compound & space group & case & theory & remark & result \\
\hline
zinc-blende gallium phosphide & - & interstitial oxygen diffusion, path: the lowest for long-range travel, charge 0 & DFT (PBEsol) & not checked against measurements & barrier height for migration 1.98 eV; migration volume (positive if pressure raises the barrier) -0.7 Å^3; strain derivative of the migration barrier for biaxial strain in the (001) plane (tensile positive), minimum over orientations -16 meV/%; maximum ∂E$_{m}$/∂ε$_{biax}$ over orientations, (001) plane, tensile strain positive 44 meV/%; lower limit over orientations of the slope of hopping barrier versus tensile strain, uniaxial loading along [110] -8 meV/%; maximum strain derivative of the migration barrier over orientations, uniaxial stress along [110] (tensile strain positive) 37 meV/% \\
HfN & Fm-3m & Ti migration by the vacancy mechanism, on Hf's site, paired with a vacancy of Hf & r2SCAN meta-GGA & not checked against measurements; activation energies built on it missed their lab check & migration barrier in all three dimensions 4.15 eV; highest saddle-point energy for solute jumps, relative to the most stable solute–vacancy pair 3.61 eV \\
body-centered cubic tungsten & - & diffusion of the Mg$_{W}$-V$_{W}$ complex, path: the lowest for long-range travel & r2SCAN meta-GGA & - & barrier height for migration 1.93 eV \\
C54 titanium disilicide & - & diffusion of the Pd$_{Ti}$-V$_{Ti}$ complex, path: the lowest for long-range travel & DFT (PBEsol) & not checked against measurements & barrier height for migration 4.35 eV \\